Simulation summary

Co2Ni2Ag [R-3m] by RPBE -> net magnetic moment 0.9 μB per atom
Fe2CoNi [P4mm, no. 99] by PBE -> net magnetic moment 2.0 μB per atom
Cs3MnCo2F9 [P6_3/mmc, no. 194] by r²SCAN -> net magnetic moment 0.0 μB per atom
HfVO4 [P-42_1m, no. 113] by r²SCAN -> net magnetic moment 0.2 μB per atom
CdCoO2 [Pmc2_1, no. 26], ferromagnetic (001) planes stacked antiferromagnetically by PBE -> net magnetic moment 0.0 μB per atom
MnFePd6 [Fm-3m, no. 225], +3% (001) biaxial strain by PBEsol -> net magnetic moment 1.1 μB per atom
ZnMn2Se4 [Fd-3m, no. 227], -0.5% (001) biaxial strain by PBEsol -> net magnetic moment 1.1 μB per atom
GdV6Pb2Sn4 [P6/mmm, no. 191] by PBE+U -> net magnetic moment 0.5 μB per atom
YNi12B6 [R-3m, no. 166] by PBE -> net magnetic moment 0.0 μB per atom
ZnFeGaO4 [Imma, no. 74] by PBE+U -> net magnetic moment 0.0 μB per atom
LiVO2 [I4_1/amd, no. 141], +2.4% axial strain along [110] at fixed cross-section by PBE -> net magnetic moment 0.0 μB per atom
NiO [R-3m, no. 166], +1.5% (0001) biaxial strain by AM05+U -> net magnetic moment 0.0 μB per atom
CoZnO3 [R-3, no. 148], +1% axial strain along [0001] at fixed cross-section by PBEsol -> net magnetic moment 0.2 μB per atom
Li5VNi4O10 [R-3m, no. 166] by PBE+U -> net magnetic moment 0.3 μB per atom
MnFeAs [P4/nmm, no. 129], -1.5% [110] uniaxial strain by PBE -> net magnetic moment 0.0 μB per atom
CrTi2HfN4 [Pmmm, no. 47], -2% (001) biaxial strain by PBE -> net magnetic moment 0.2 μB per atom
Mn2CoNi [Pmmm, no. 47], -2% (001) biaxial strain by AM05 -> net magnetic moment 0.0 μB per atom
CdMnTe2 [P4/mmm] by HSE06 (remark: not the ground state) -> net magnetic moment 1.2 μB per atom
InVNAs [P3m1] by r²SCAN -> net magnetic moment 0.3 μB per atom
In2MnSnTe4 [I-42m, no. 121], +1.6% (001) biaxial strain by rSCAN -> net magnetic moment 0.0 μB per atom
CoNbO2F2 [C2/c, no. 15] by PBE+U -> net magnetic moment 0.3 μB per atom
MoFe [Cmme], +2% uniaxial strain along [100] by r²SCAN -> net magnetic moment 1.3 μB per atom
NiSn [Pm-3m, no. 221], lattice fixed to that of NiAl by PBEsol -> net magnetic moment 0.0 μB per atom
IrCo5 [C2/m, no. 12], +1% [100] uniaxial strain by PBEsol -> net magnetic moment 1.3 μB per atom
RbCr3TaO9 [Pmn2_1, no. 31] by PBE+U -> net magnetic moment 0.4 μB per atom
SrTi3O6 [P4/mmm, no. 123] by r²SCAN+rVV10 -> net magnetic moment 0.2 μB per atom
HfMnPb2Si2 [C2/m, no. 12] by PBE -> net magnetic moment 0.6 μB per atom
Ba3MgV2O9 [P-3m1, no. 164] by PBE+U -> net magnetic moment 0.0 μB per atom
Fe2SnGe [P-6m2, no. 187] by PBEsol -> net magnetic moment 0.8 μB per atom
Nb3CrN4 [C2/m, no. 12] by r²SCAN (remark: not the ground state) -> net magnetic moment 0.3 μB per atom
NiAs-type CrSb by PBEsol -> net magnetic moment 1.3 μB per atom
ScMnCo [Imma], +1.12% shear strain between [010] and [001] by r²SCAN (remark: not the ground state) -> net magnetic moment 0.8 μB per atom